Simulation summary

α-cristobalite SiO2(101) surface with 4.9 single silanol groups per nm², band of the O-H stretch of OH bonded to Si (one mode per cell) at the reacting site after the step O-HfI3* + H2O → O-HfI2(OH)* + HI (earlier: HfI4 binds at O-H and loses I as HI), supercell cross-section 1.6 nm² / DFT (PBEsol) (remark: such values missed their lab check in r2SCAN+rVV10; the product may have lower forms) / harmonic wavenumber 3623 cm-1
gas-phase dissociation BMe2(dmae) → BMe(dmae) + CH3, dmae: 2-dimethylaminoethoxo / PBE0-D3(BJ)//ωB97X-D3(BJ) (remark: not checked against measurements) / bond dissociation energy at 0 K 3.93 eV
amorphous GeO2, one NH3 molecule, at one cell's bottleneck, centred 2.81 Å from the nearest atom of the undisturbed glass, closest contact H to O 2.24 Å / r2SCAN+rVV10 (remark: not checked against measurements; a learned potential made the glass; one of the path's saddles is unconfirmed, so the barrier may be too low; a lower path may be missing) / barrier to permeation (highest point of the easiest path through the glass, relative to the free gas) -0.27 eV / barrier to diffusion (highest point of the easiest path through the glass, relative to the lowest site) 1.18 eV / zero-point correction to the barrier to permeation 0.05 eV
Ag (Fm-3m), Sc on Ag's site / PBEsol on r2SCAN geometries (remark: not checked against measurements) / solution energy (against bulk Sc) -1.01 eV